Calculated properties

- first intermediate in the aqueous cleavage of the Si-Cl bond of SiCl2(OH)-Cl by water (helped by HF), 3 further explicit waters, etchant at 1 mol/L, associative path; at this point: adduct: ωB97M-V/SMD//B3LYP-D4 Wiberg bond index (WBI) for the Si-Cl bond to the departing group 0.81, net atomic charge of the silicon centre from intrinsic atomic orbitals 1.43 e, IAO charge on the leaving Cl -0.37 e
- gaseous tin dichloride (SnCl2), Sn atom (bonded to 2 Cl), isolated molecule: r2SCAN+rVV10 bond distance R(Sn–Cl) 2.37 Å